Ge2SnS3Se3 [P3m1] by HLE17 (remark: doubtful: the gap is so narrow that the bands may be inverted) => mean electron effective mass 0.44 m_e
WMoIrCo [Pmmm], +2.4% biaxial strain in the (001) plane by r2SCAN+SOC => calculated band gap 0.00 eV
Cs2CdGeS4 [I-4] by AM05 => volume 31.0 Å³/atom
SrTaNO₂ [P4mm, tetragonal] by mBJ => mean electron effective mass 0.62 m_e
LaPtNiZn [R3m, rhombohedral] by PET-OMat-S (machine-learned potential) => lowest optical phonon at the zone centre (negative if imaginary) 77.94 cm⁻¹
CaPtAuIn [R3m, rhombohedral] by r2SCAN => resistivity times mean free path, ρλ (in the basal plane) 9.898 10⁻¹⁶ Ω m², resistivity times mean free path, ρλ (along c) 22.28 10⁻¹⁶ Ω m²
rhombohedral perovskite LaAlO₃, +1.2% uniaxial strain parallel to [11̄00] by PBEsol (remark: without LO-TO splitting) => highest zone-center phonon frequency 744 cm-1
RbIr₂As₂ [I4/mmm, tetragonal] by PBEsol => volume 22.1 Å³/atom
La2Ti2O7 [C2/m] by RS-DDH => calculated band gap 6.41 eV; vs lab value: La2Ti2O7 (monoclinic perovskite, P21): band gap = 3.8 eV
InGaAs2 [R3m], on the lattice of InGaP2 by HSE06 => calculated band gap 1.11 eV; vs lab value: Ga0.5In0.5As (alloy, F-43m): band gap = 0.72 eV (polycrystal, 300 K, direct, n = 5e16 to 2.5e18 cm-3, photoconductivity)
TaCuSn [P6₃/mmc, hexagonal] by HSE06 => volume 16.9 Å³/atom
Hf₃NbBi₂P₂ [P3m1, trigonal] by PBEsol (remark: without LO-TO splitting) => highest zone-center phonon frequency 407 cm-1
Sn₂PbSi [P3m1, trigonal] by PET-MAD-S 1.6 (machine-learned potential) (remark: without LO-TO splitting) => highest zone-center phonon frequency 427 cm-1
ordered In₀.₅Ga₀.₅P [R3m, rhombohedral] by r2SCAN => volume 23.0 Å³/atom
Na₂RuClBr₅ [I4mm, tetragonal] by HSE06 => largest spin moment on one atom 1.503 μB
NaAgF₂ [P2₁/m, monoclinic] by optB86b-vdW => mean electron effective mass 0.59 m_e
NbSi₄C₅ [I4̄, tetragonal] by HSE06 => elastic constant C33 331.9 GPa, elastic constant C44 143.1 GPa, Poisson's ratio (Hill average) 0.309, longitudinal speed of sound in a polycrystal 9.280 km/s, transverse speed of sound in a polycrystal 4.878 km/s, elastic Debye temperature 729.4 K
SnCd4Se2Te3 [R3m] by r2SCAN => density of states within about 0.2 eV of the Fermi level 0.135 states/eV per atom, shear modulus (Hill average) 25.33 GPa, Young's modulus (Hill average) 66.16 GPa, Poisson's ratio (Hill average) 0.306, longitudinal speed of sound in a polycrystal 3.621 km/s, transverse speed of sound in a polycrystal 1.915 km/s
MgScTa [I4mm, tetragonal] by PET-MAD-S 1.6 (machine-learned potential) => volume 20.8 Å³/atom
Ga₂AlP₂As [P3̄m1, trigonal], at 3 gigapascals by r2SCAN => lowest optical phonon at the zone centre (negative if imaginary) 65.02 cm⁻¹
VNiSi [Imma, orthorhombic] by SCAN => density of states within about 0.2 eV of the Fermi level 0.723 states/eV per atom
ordered Mg₀.₄Cd₀.₂Zn₀.₄O [Imm2, orthorhombic] by PBEsol => lowest optical phonon at the zone centre (negative if imaginary) 63.19 cm⁻¹
Zr₂TaIn [P4/mmm, tetragonal] by PET-OMat-S (machine-learned potential) => bulk modulus 105 GPa
Cr₄Al [C2/m, monoclinic] by rev-vdW-DF2 => density of states within about 0.4 eV of the Fermi level 0.688 states/eV per atom